tetragonal GeSiO4 (P-42_1m), (100) facet, slab thickness = 4.3 Å; PBE0@PBE; ionization potential 10.42 eV
tetragonal Bi2O2Se (I4/mmm), (101) facet, slab thickness = 3.7 Å; r²SCAN; calculated E_gap 1.99 eV
AlAs, (110) film, about 12 Å thick, with P for the outermost As; r²SCAN; average nearest-neighbour interatomic distance 2.393 Å; thickness t measured between outermost atomic centres 10.16 Å; nearest-neighbour separation between a substitutional atom and the host film 2.343 Å
rhombohedral magnesium zinc oxide Mg2Zn3O5 (R3m), point defect Ga_Zn (site 3 of 3), x_Ga = 16.7%; GGA-PBEsol; unit-cell edge length a 3.249 Å; cell length c 39.54 Å; ⟨d_NN⟩ (dopant site, 4-fold coordination) 1.963 Å; change in average atomic volume 1.498 %
Al2TeSe, point defect As_Te in a sheet, substitution level 1/9; HSE (remark: doubtful); EA 4.75 eV
tetragonal LiO4I (I4_1/a), two-dimensional crystal, 3L; PBEsol+D3 (remark: doubtful); directional harmonic mean hole mass ⟨1/m_h*⟩⁻¹ 3.364 m_e
FeB-type TiB, (001) facet, slab thickness = 4.6 Å; DFT-LDA; calculated E_gap 0.00 eV [expt.: bulk TiB (Pnma): band gap 0 eV (a metal, no gap)]
cubic zinc cadmium manganese sulfide ZnCdMn4S8 (F-43m); PW91; density of states within about 0.4 eV of the Fermi energy 0.676 states/eV per atom; spin polarisation in the vicinity of the Fermi level -53.17 %; largest atomic spin magnetic moment 2.154 Bohr magnetons
Hg2Mg5ZnS4Se4 (Imm2); GGA-PBEsol; directional harmonic mean hole mass ⟨1/m_h*⟩⁻¹ 0.380 m_e; enthalpy of mixing ΔH_mix from the Amm2 end members HgZn3S2Se2 and HgMg3S2Se2 6.173 meV/atom
monoclinic intermetallic PdAg2 (C2/m), (100) facet, slab thickness = 4.6 Å; GGA-PBE; electron work function 4.73 eV
trigonal chromium manganese telluride CrMn3Te4 (P-3m1); GGA-PBE (remark: not the ground state); net magnetic moment μ 1.83 μB per atom
trigonal hafnium zirconium titanium nitride HfZrTiN3 (P3m1), point defect W_Hf, substitution level 1/4; GGA-PBEsol (remark: doubtful: it includes the strain energy of another functional's geometry); substitution energy E_sub 3.76 eV